Crystal; Symmetry; System; Theory; Result
orthorhombic YB₂C; Pbam; P atom occupying a B lattice site (next to 1 B and 2 C), 1 in 16; PBEsol; substitution energy 1.2 eV
orthorhombic Y₃SnGe₃; Cmcm; -; r2SCAN; formation energy per atom -0.9 eV/atom
orthorhombic CaV₂O₅; Cmcm; -; PBEsol; formation energy per atom -2.6 eV/atom
Co3GaN; R-3m; C substituting for N, 1 in 7; r2SCAN; "unit cell dimension a 5.269 angstrom; c-axis lattice parameter 6.451 angstrom; average distance from the dopant site to its 6 nearest neighbors 1.868 angstrom; relative change in mean atomic volume 0.262 %"